DFT results

Rb4PuO5 [I4/m, no. 87] was studied in r2SCAN meta-GGA, where its effective electron mass in the c direction equals 13 m_0.